Calculated properties

Task: estimate the DFT (PBEsol) result for NiPdCu4Zn6 (space group I4/mmm) (remark: doubtful: the cell and its end members may not have kept one structure).
Answer: mixing energy relative to NiCu2Zn3 and PdCu2Zn3 in the P4/mmm structure 12.02 meV per atom